## Ruddlesden-Popper Ba2SnO4 [I4/mmm], electrons
r2SCAN with spin–orbit coupling results
highest power factor over relaxation time (300 K): 2.6 ×10¹⁰ W/(m K² s)
highest power factor over relaxation time (600 K): 7.1 ×10¹⁰ W/(m K² s)
highest power factor over relaxation time (900 K): 14 ×10¹⁰ W/(m K² s)

## monoclinic Bi1 Lu1 O4 [P2₁/c], CB electrons
r2SCAN with spin–orbit coupling results
highest power factor over relaxation time (300 K): 2.3 ×10¹⁰ W/(m K² s)
highest power factor over relaxation time (600 K): 6.1 ×10¹⁰ W/(m K² s)
highest power factor over relaxation time (900 K): 10 ×10¹⁰ W/(m K² s)

## hexagonal beryllium fluoride [P6₂22], p-type conduction
HSE06 with spin–orbit coupling results
remark: The holes are so heavy that they may hop rather than move in bands, which the calculation assumes
highest power factor over relaxation time (300 K): 20 ×10¹⁰ W/(m K² s)
highest power factor over relaxation time (600 K): 21 ×10¹⁰ W/(m K² s)
highest power factor over relaxation time (900 K): 20 ×10¹⁰ W/(m K² s)

## monoclinic S2 Sb1 [C2/m], p-type conduction
HSE06 with spin–orbit coupling results
highest power factor over relaxation time (300 K): 16 ×10¹⁰ W/(m K² s)
highest power factor over relaxation time (600 K): 41 ×10¹⁰ W/(m K² s)
highest power factor over relaxation time (900 K): 62 ×10¹⁰ W/(m K² s)

## PbPdF4 [I4/mcm], electrons
r2SCAN with spin–orbit coupling results
remark: The undoped crystal's own electrons and holes change the coefficient by 10 μV/K or more up to 10¹⁸ per cm³ at 900 K, and the second set's often at heavier doping and lower temperature too. Those values hang on the gap, and on giving electrons and holes the same relaxation time. r2SCAN usually makes a gap too narrow. HSE06 gives these bands a gap of 2.87 eV
highest power factor over relaxation time (300 K): 5.6 ×10¹⁰ W/(m K² s)
highest power factor over relaxation time (600 K): 17 ×10¹⁰ W/(m K² s)
highest power factor over relaxation time (900 K): 28 ×10¹⁰ W/(m K² s)

## rocksalt rubidium bromide [Fm3̄m], p-type conduction
r2SCAN with spin–orbit coupling results
highest power factor over relaxation time (300 K): 14 ×10¹⁰ W/(m K² s)
highest power factor over relaxation time (600 K): 30 ×10¹⁰ W/(m K² s)
highest power factor over relaxation time (900 K): 32 ×10¹⁰ W/(m K² s)

## Ca2MgMoO6 [P21/c], holes
HSE06 with spin–orbit coupling results
remark: The holes are so heavy that they may hop rather than move in bands, which the calculation assumes
highest power factor over relaxation time (300 K): 10 ×10¹⁰ W/(m K² s)
highest power factor over relaxation time (600 K): 14 ×10¹⁰ W/(m K² s)
highest power factor over relaxation time (900 K): 17 ×10¹⁰ W/(m K² s)

## tetragonal Ba1 O6 Sc2 Sr2 [I4/mmm], p-type conduction
r2SCAN with spin–orbit coupling results
highest power factor over relaxation time (300 K): 8.2 ×10¹⁰ W/(m K² s)
highest power factor over relaxation time (600 K): 21 ×10¹⁰ W/(m K² s)
highest power factor over relaxation time (900 K): 35 ×10¹⁰ W/(m K² s)

## orthorhombic B1 Na2 O3 Rb1 [Pmmn], CB electrons
r2SCAN with spin–orbit coupling results
highest power factor over relaxation time (300 K): 2.9 ×10¹⁰ W/(m K² s)
highest power factor over relaxation time (600 K): 8.0 ×10¹⁰ W/(m K² s)
highest power factor over relaxation time (900 K): 15 ×10¹⁰ W/(m K² s)

## orthorhombic Cu1 O4 V1 [Imma], p-type conduction
HSE06 with spin–orbit coupling results
highest power factor over relaxation time (300 K): 9.0 ×10¹⁰ W/(m K² s)
highest power factor over relaxation time (600 K): 29 ×10¹⁰ W/(m K² s)
highest power factor over relaxation time (900 K): 45 ×10¹⁰ W/(m K² s)

## tetragonal palladium(II) selenide [P4₂/m], CB electrons
r2SCAN with spin–orbit coupling results
remark: The undoped crystal's own electrons and holes change the coefficient by 10 μV/K or more up to 10²⁰ per cm³ at 300 K, up to 10²⁰ at 600 K and up to 10²⁰ at 900 K, and the second set's often at heavier doping and lower temperature too. Those values, of which some even have their sign reversed, hang on the overlap, and on giving electrons and holes the same relaxation time. r2SCAN can close a real gap. HSE06 gives these bands a gap of 0.29 eV
highest power factor over relaxation time (300 K): 4.9 ×10¹⁰ W/(m K² s)
highest power factor over relaxation time (600 K): 17 ×10¹⁰ W/(m K² s)
highest power factor over relaxation time (900 K): 29 ×10¹⁰ W/(m K² s)

## LiInSiO₄ olivine, p-type conduction
r2SCAN with spin–orbit coupling results
highest power factor over relaxation time (300 K): 17 ×10¹⁰ W/(m K² s)
highest power factor over relaxation time (600 K): 23 ×10¹⁰ W/(m K² s)
highest power factor over relaxation time (900 K): 25 ×10¹⁰ W/(m K² s)

## CdI2-type silicon disulfide, CB electrons
r2SCAN with spin–orbit coupling results
highest power factor over relaxation time (300 K): 29 ×10¹⁰ W/(m K² s)
highest power factor over relaxation time (600 K): 67 ×10¹⁰ W/(m K² s)
highest power factor over relaxation time (900 K): 100 ×10¹⁰ W/(m K² s)

## orthorhombic Ga4 O7 Sn1 [Pmn2₁], CB electrons
r2SCAN with spin–orbit coupling results
highest power factor over relaxation time (300 K): 3.9 ×10¹⁰ W/(m K² s)
highest power factor over relaxation time (600 K): 9.8 ×10¹⁰ W/(m K² s)
highest power factor over relaxation time (900 K): 17 ×10¹⁰ W/(m K² s)

## tetragonal Be1 Ge1 Sb2 [I4̄2d], CB electrons
HSE06 with spin–orbit coupling results
highest power factor over relaxation time (with a coefficient of at least 100 microvolt per K, 300 K): 4.3 ×10¹⁰ W/(m K² s)
highest power factor over relaxation time (with a coefficient of at least 100 microvolt per K, 600 K): 14 ×10¹⁰ W/(m K² s)

## rhombohedral F6 Mg1 Pb1 [R3̄], CB electrons
HSE06 with spin–orbit coupling results
highest power factor over relaxation time (300 K): 3.7 ×10¹⁰ W/(m K² s)
highest power factor over relaxation time (600 K): 9.8 ×10¹⁰ W/(m K² s)
highest power factor over relaxation time (900 K): 17 ×10¹⁰ W/(m K² s)

## rhombohedral F3 Mo1 Na3 O3 [R3], CB electrons
HSE06 with spin–orbit coupling results
highest power factor over relaxation time (300 K): 5.9 ×10¹⁰ W/(m K² s)
highest power factor over relaxation time (600 K): 9.2 ×10¹⁰ W/(m K² s)
highest power factor over relaxation time (900 K): 8.9 ×10¹⁰ W/(m K² s)

## orthorhombic Ga2 Ge1 Li2 S6 [Fdd2], p-type conduction
r2SCAN with spin–orbit coupling results
highest power factor over relaxation time (300 K): 5.9 ×10¹⁰ W/(m K² s)
highest power factor over relaxation time (600 K): 12 ×10¹⁰ W/(m K² s)
highest power factor over relaxation time (900 K): 16 ×10¹⁰ W/(m K² s)

## triclinic H1 K1 O10 P3 Y1 [P1̄], CB electrons
r2SCAN with spin–orbit coupling results
highest power factor over relaxation time (300 K): 3.0 ×10¹⁰ W/(m K² s)
highest power factor over relaxation time (600 K): 8.3 ×10¹⁰ W/(m K² s)
highest power factor over relaxation time (900 K): 13 ×10¹⁰ W/(m K² s)

## PdP2 [C2/c], holes
r2SCAN with spin–orbit coupling results
remark: The undoped crystal's own electrons and holes change the coefficient by 10 μV/K or more up to 10¹⁸ per cm³ at 600 K and up to 10¹⁹ at 900 K, and the second set's often at heavier doping and lower temperature too. Those values, of which some even have their sign reversed, hang on the gap, and on giving electrons and holes the same relaxation time. r2SCAN usually makes a gap too narrow. HSE06 gives these bands a gap of 0.99 eV
highest power factor over relaxation time (300 K): 27 ×10¹⁰ W/(m K² s)
highest power factor over relaxation time (600 K): 66 ×10¹⁰ W/(m K² s)
highest power factor over relaxation time (900 K): 96 ×10¹⁰ W/(m K² s)

## monoclinic C₈H₁₀K₄O₁₃ [C2], p-type conduction
HSE06 with spin–orbit coupling results
remark: The holes are so heavy that they may hop rather than move in bands, which the calculation assumes
highest power factor over relaxation time (300 K): 4.7 ×10¹⁰ W/(m K² s)
highest power factor over relaxation time (600 K): 5.3 ×10¹⁰ W/(m K² s)
highest power factor over relaxation time (900 K): 5.0 ×10¹⁰ W/(m K² s)

## pyrochlore yttrium hafnate, p-type conduction
HSE06 with spin–orbit coupling results
highest power factor over relaxation time (300 K): 25 ×10¹⁰ W/(m K² s)
highest power factor over relaxation time (600 K): 43 ×10¹⁰ W/(m K² s)
highest power factor over relaxation time (900 K): 46 ×10¹⁰ W/(m K² s)

## rhombohedral Er1 Na1 S2 [R3̄m], p-type conduction
r2SCAN with spin–orbit coupling results
highest power factor over relaxation time (300 K): 13 ×10¹⁰ W/(m K² s)
highest power factor over relaxation time (600 K): 36 ×10¹⁰ W/(m K² s)
highest power factor over relaxation time (900 K): 57 ×10¹⁰ W/(m K² s)

## K3ZnH5 [I4/mcm], electrons
r2SCAN with spin–orbit coupling results
highest power factor over relaxation time (300 K): 12 ×10¹⁰ W/(m K² s)
highest power factor over relaxation time (600 K): 32 ×10¹⁰ W/(m K² s)
highest power factor over relaxation time (900 K): 55 ×10¹⁰ W/(m K² s)